Compound & Case & Functional & Remark & Result \\
\hline
BSG (Si30B8O72, B:Si = 4:15) & reaction Si-O + H2 → Si-H + H-O of one molecule with one Si-O bond, representative scissile bond of 1.62 Å, attacked Si center 4-fold coordinated by O, departing O 2-fold by Si with a bond angle of 136° & transition-state theory on r²SCAN+rVV10 & not checked against measurements; the glass is a bond-switching model; may be several orders of magnitude too high; no tunnelling or back reaction & decadic logarithm of the rate coefficient in s⁻¹ for a molecule in the site neighbouring the bond at 25 °C -32.1; log10 of the reaction rate per bond in s⁻¹ at 25 °C, in equilibrium with the gas at 1 bar -39.4 \\
amorphous HfSiO4 & reaction Si-O + HBr → Si-Br + H-O of one molecule with one Si-O bond, at one 1.6 Å bond picked for a low transition state and for a low product, with the attacked Si bonded to 4 O, and the leaving O to 2 Si at an angle of 130° to the bond & transition-state theory on r²SCAN+rVV10 & not checked against measurements; a learned potential made the glass; other bonds change too; may be several orders of magnitude too high; the search is unsure in glasses with a metal; the highest of 2 saddles; includes the molecule's move from another atom, where it may react more easily; the attacked bond doesn't fully break; a higher saddle may lie on the way; no tunnelling or back reaction & decadic logarithm of the rate coefficient in s⁻¹ for a molecule in the site neighbouring the bond at 25 °C 9.7 \\
migration of the O atom deeper into Ru at its (10-10) surface & adsorbed oxygen at 14.4 atoms per nm² (10 per cell), only the most loosely bound atom below the surface, moving from its most favorable site at most 2.15 Å deep to the most favorable one between 2.15 and 4.3 Å deep & RPBE + harmonic transition-state theory on rescaled rev-vdW-DF2 geometries and vibrations & not checked against measurements & log₁₀(k/s⁻¹) at 200 °C -9.6; log₁₀(k/s⁻¹) at 300 °C -5.6; log₁₀(k/s⁻¹) at 400 °C -2.8 \\
hydrogenated amorphous silicon carbon nitride (SiCN:H) with 21 at.% H (model composition Si46N32C26H28) & reaction Si-H + HCl → Si-Cl + H2 of one molecule with one Si-H bond, reaction at Si having 1 Si–H, 1 Si–N and 2 Si–C bonds, cleaving a representative 1.49 Å bond to H that is coordinated to 1 Si & transition-state theory on r²SCAN+rVV10 & not checked against measurements; the glass is a bond-switching model; other bonds change too; this glass's gap and easiest reactions may be those of defects; no tunnelling or back reaction & decadic logarithm of the rate coefficient in s⁻¹ for a molecule in the site neighbouring the bond at 400 °C 8.8; log10 of the reaction rate per bond in s⁻¹ at 400 °C, in equilibrium with the gas at 1 bar -4.5; decadic logarithm of the rate coefficient in s⁻¹ for a molecule in the site neighbouring the bond at 900 °C 10.4; log10 of the reaction rate per bond in s⁻¹ at 900 °C, in equilibrium with the gas at 1 bar -0.2 \\
Zn2SiO4 in the amorphous state & reaction Zn-O + H2 → Zn-H + H-O of one molecule with one Zn-O bond, for a single typical 1.87 Å bond, target Zn 4-fold coordinated by O, leaving O attached to 1 Si and 2 Zn at 111° and 127° to the bond & transition-state theory on r²SCAN+rVV10 & not checked against measurements; a learned potential made the glass; may be several orders of magnitude too high; the search is unsure in glasses with a metal; reducing the cations instead may be far more favourable; no tunnelling or back reaction & decadic logarithm of the rate coefficient in s⁻¹ for a molecule in the site neighbouring the bond at 25 °C -15.7; log10 of the reaction rate per bond in s⁻¹ at 25 °C, in equilibrium with the gas at 1 bar -21.0 \\
inward oxygen diffusion at TaSi2(10-12) (Si-terminated) & adsorbed oxygen at 9.8 atoms per nm² (10 per cell), only the most loosely bound atom below the surface, moving from its most favorable site at most 2.15 Å deep to the most favorable one between 2.15 and 4.3 Å deep & r²SCAN+rVV10 + harmonic transition-state theory on rescaled rev-vdW-DF2 geometries and vibrations & not checked against measurements; the saddle leads to a state with a displaced host atom & log₁₀(k/s⁻¹) at 200 °C -31.6; log₁₀(k/s⁻¹) at 300 °C -23.8; log₁₀(k/s⁻¹) at 400 °C -18.4 \\
migration of atomic fluorine into the Mo(321) stepped surface & adsorbed fluorine at 10.8 atoms per nm² (6 per cell), only the most loosely bound atom below the surface, moving from its most favorable site at most 2.15 Å deep to the most favorable one between 2.15 and 4.3 Å deep & BEEF-vdW + harmonic transition-state theory on rescaled rev-vdW-DF2 geometries and vibrations & not checked against measurements & log₁₀(k/s⁻¹) at 200 °C 4.5; log₁₀(k/s⁻¹) at 300 °C 6.0; log₁₀(k/s⁻¹) at 400 °C 7.0 \\
inward hydrogen diffusion at NiAl(100) (Al-terminated) & θ_H = 1.5 atoms/nm², lowest surface minimum → lowest subsurface minimum ≤ 2.15 Å deep, tunneling excluded & rev-vdW-DF2 + harmonic transition-state theory & not checked against measurements & log₁₀(k/s⁻¹) at 200 °C -1.7; log₁₀(k/s⁻¹) at 300 °C 0.8; log₁₀(k/s⁻¹) at 400 °C 2.6 \\
B out-diffusion at the Si-terminated tetragonal WSi2(112) surface & B areal density 1.2 nm⁻², from the energetically preferred site 2.15–4.3 Å below the surface to that in the top 2.15 Å & BEEF-vdW + harmonic transition-state theory on rescaled rev-vdW-DF2 geometries and vibrations & not checked against measurements; a lower route may have been missed; the saddle leads to a state with a displaced host atom & log₁₀(k/s⁻¹) at 200 °C 3.0; log₁₀(k/s⁻¹) at 300 °C 4.7; log₁₀(k/s⁻¹) at 400 °C 6.0 \\
organosilicate glass (SiCOH) with one methyl group to each Si (modelled as Si22C22O33H66) & reaction Si-CH3 + HBr → Si-Br + CH4 of one molecule with one Si-CH3 bond, at one 1.84 Å bond picked as typical, with the attacked Si bonded to O at 1.63, O at 1.63, O at 1.63 and C at 1.84 Å, and the leaving C to 3 H and 1 Si at angles of 111°, 111° and 111° to the bond & transition-state theory on r²SCAN+rVV10 & not checked against measurements; the glass is a bond-switching model; may be several orders of magnitude too high; no tunnelling or back reaction & decadic logarithm of the rate coefficient in s⁻¹ for a molecule in the site neighbouring the bond at 25 °C -16.8; log10 of the reaction rate per bond in s⁻¹ at 25 °C, in equilibrium with the gas at 1 bar -22.7 \\
F diffusion toward the bulk at the Ni-terminated (100) face of δ-phase Ni2Si & lattice setting b < a < c, most weakly held atom of the F overlayer at 5.7 × 10¹⁴ atoms/cm² (3 per cell), the remaining atoms left on the surface, initial state the most stable surface site, final state the most stable site at depth ≤ 2.15 Å & RPBE + harmonic transition-state theory on rescaled rev-vdW-DF2 geometries and vibrations & not checked against measurements; the saddle leads to a state with another adatom moved & log₁₀(k/s⁻¹) at 200 °C -22.9; log₁₀(k/s⁻¹) at 300 °C -16.7; log₁₀(k/s⁻¹) at 400 °C -12.4 \\
near-surface outward diffusion of atomic F in the Si-terminated PtSi(011) slab & cell axes ordered b < a < c, 5.1 atoms/nm² of F (4 per cell), weakest-bound adatom, from the most stable site no deeper than 2.37 Å out to the most stable surface site, remaining adatoms on the surface & r²SCAN+rVV10 + harmonic transition-state theory on rescaled rev-vdW-DF2 geometries and vibrations & not checked against measurements; the saddle leads to a state with a displaced host atom & log₁₀(k/s⁻¹) at 200 °C -6.2; log₁₀(k/s⁻¹) at 300 °C -2.9; log₁₀(k/s⁻¹) at 400 °C -0.6 \\
outward diffusion of O at the Ni/Si-terminated NiSi(010) surface & axes b < a < c, the most weakly bound atom of an adsorbed layer of 10.4 O atoms/nm² (6 per cell), with the others left on the surface, from its most stable site up to 2.15 Å deep to that on the surface & RPBE + harmonic transition-state theory on rescaled rev-vdW-DF2 geometries and vibrations & not checked against measurements; a whole plane shifted sideways, so it may depend on the slab's size; metastable, as a structure with another adatom moved lies lower & log₁₀(k/s⁻¹) at 200 °C 2.3; log₁₀(k/s⁻¹) at 300 °C 4.2; log₁₀(k/s⁻¹) at 400 °C 5.5 \\
SnO2 in the amorphous state & reaction Sn-O + NH3 → Sn-NH2 + H-O of one molecule with one Sn-O bond, for one 2.01 Å Sn–O bond chosen for its low-energy transition state, attacked Sn coordinated by 6 O, leaving O by 3 Sn, Sn–O–Sn angles 132° and 138° to that bond & transition-state theory on r²SCAN+rVV10 & not checked against measurements; a learned potential made the glass; other bonds change too; the search is unsure in glasses with a metal; includes the molecule's move from another atom, where it may react more easily; the attacked bond doesn't fully break; no tunnelling or back reaction & decadic logarithm of the rate coefficient in s⁻¹ for a molecule in the site neighbouring the bond at 400 °C 10.0; decadic logarithm of the rate coefficient in s⁻¹ for a molecule in the site neighbouring the bond at 900 °C 11.2 \\
near-surface outward diffusion of atomic O in the Si-terminated ZrSi2(021) slab & with c < a < b, 1.6 oxygen atoms per square nanometre, from its most favourable site no deeper than 2.58 Å to its most favourable site on the surface & rev-vdW-DF2 + harmonic transition-state theory & not checked against measurements; a lower route may have been missed & log₁₀(k/s⁻¹) at 200 °C 3.6; log₁₀(k/s⁻¹) at 300 °C 5.2; log₁₀(k/s⁻¹) at 400 °C 6.4 \\
inward diffusion of O at the Pd(111) surface & the most weakly bound atom of an adsorbed layer of 5.0 O atoms/nm² (3 per cell), with the others left on the surface, from its most stable site up to 2.15 Å deep to that 2.15 to 4.3 Å deep & BEEF-vdW + harmonic transition-state theory on rescaled rev-vdW-DF2 geometries and vibrations & not checked against measurements & log₁₀(k/s⁻¹) at 200 °C -3.5; log₁₀(k/s⁻¹) at 300 °C -0.6; log₁₀(k/s⁻¹) at 400 °C 1.4 \\
inward nitrogen diffusion at IrSi(011) (Si-terminated) & a, b, c labelled so that b < a < c, most weakly bound adatom of the N layer at 5.1 atoms per square nanometre (4 per cell), all other adatoms left adsorbed, from the lowest-energy site no deeper than 2.15 Å to the lowest-energy site between 2.15 and 4.3 Å deep & rev-vdW-DF2 + harmonic transition-state theory & not checked against measurements; the layer reconstructs the surface, and other reconstructions may be lower; a whole plane shifted sideways, so it may depend on the slab's size; metastable, as a structure with another adatom moved lies lower & log₁₀(k/s⁻¹) at 200 °C -3.1; log₁₀(k/s⁻¹) at 300 °C -0.2; log₁₀(k/s⁻¹) at 400 °C 1.8 \\
outward diffusion of O at the Co/Si-terminated CoSi(100) surface & the most weakly bound atom of an adsorbed layer of 10.3 O atoms/nm² (8 per cell), with the others left on the surface, from its most stable site up to 2.15 Å deep to that on the surface & BEEF-vdW + harmonic transition-state theory on rescaled rev-vdW-DF2 geometries and vibrations & not checked against measurements; the highest saddle may be that of a move along the surface; the saddle leads to a state with another adatom moved & log₁₀(k/s⁻¹) at 200 °C 10.6; log₁₀(k/s⁻¹) at 300 °C 11.1; log₁₀(k/s⁻¹) at 400 °C 11.4 \\
inward diffusion of F at the W(100) surface & 1.2 F atoms/nm², from its most stable site on the surface to that up to 2.15 Å deep & rev-vdW-DF2 + harmonic transition-state theory & not checked against measurements & log₁₀(k/s⁻¹) at 200 °C -59.9; log₁₀(k/s⁻¹) at 300 °C -47.4; log₁₀(k/s⁻¹) at 400 °C -38.6 \\
F out-diffusion at the Si-terminated tetragonal MoSi2(112) surface & 9.7 F/nm² adlayer (8 per cell), initial state: weakest-bound atom at its most stable site up to 2.15 Å deep, final state: at its most stable surface site, others adsorbed throughout & BEEF-vdW + harmonic transition-state theory on rescaled rev-vdW-DF2 geometries and vibrations & not checked against measurements; a whole plane shifted sideways, so it may depend on the slab's size; a lower route may have been missed; rough, as the saddle is mainly a motion of other atoms & log₁₀(k/s⁻¹) at 200 °C 6.4; log₁₀(k/s⁻¹) at 300 °C 7.5; log₁₀(k/s⁻¹) at 400 °C 8.3 \\
migration of the S atom deeper into Rh at its (100) surface & 1.7 S per nm², inward diffusion, most stable site on the surface to most stable site at 2.15–4.3 Å depth & rev-vdW-DF2 + harmonic transition-state theory & not checked against measurements; the saddle leads to a state with a displaced host atom & log₁₀(k/s⁻¹) at 200 °C -38.8; log₁₀(k/s⁻¹) at 300 °C -29.8; log₁₀(k/s⁻¹) at 400 °C -23.5 \\
inward boron diffusion at ScSi(010) (Sc-terminated) & cell axes ordered c < a < b, 1.7 B/nm², inward from its most stable site on the surface to its most stable site up to 2.15 Å deep & RPBE + harmonic transition-state theory on rescaled rev-vdW-DF2 geometries and vibrations & not checked against measurements & log₁₀(k/s⁻¹) at 200 °C 7.1; log₁₀(k/s⁻¹) at 300 °C 8.0; log₁₀(k/s⁻¹) at 400 °C 8.6 \\
CaMgSi2O6 in the amorphous state & reaction Ca-O + H2 → Ca-H + H-O of one molecule with one Ca-O bond, at one 2.24 Å bond picked for a low transition state, with the attacked Ca bonded to 5 O, and the leaving O to 1 Si, 1 Mg and 1 Ca at angles of 99° and 107° to the bond & transition-state theory on r²SCAN+rVV10 & not checked against measurements; a learned potential made the glass; other bonds change too; may be several orders of magnitude too high; the search is unsure in glasses with a metal; the attacked bond doesn't fully break; no tunnelling or back reaction & decadic logarithm of the rate coefficient in s⁻¹ for a molecule in the site neighbouring the bond at 25 °C -6.4; log10 of the reaction rate per bond in s⁻¹ at 25 °C, in equilibrium with the gas at 1 bar -13.9 \\
inward migration of nitrogen at the Al/Ir-terminated (110) surface of IrAl & N coverage 5.9 nm⁻² (3 per cell), least strongly bound atom, lowest-energy adsorption site → lowest-energy subsurface site (depth ≤ 2.15 Å), others stay on the surface & RPBE + harmonic transition-state theory on rescaled rev-vdW-DF2 geometries and vibrations & not checked against measurements; the layer reconstructs the surface, and other reconstructions may be lower; metastable, as a structure with two adatoms bonded lies lower; a lower route may have been missed; the saddle leads to a state with another adatom moved & log₁₀(k/s⁻¹) at 200 °C -5.2; log₁₀(k/s⁻¹) at 300 °C -2.0; log₁₀(k/s⁻¹) at 400 °C 0.2 \\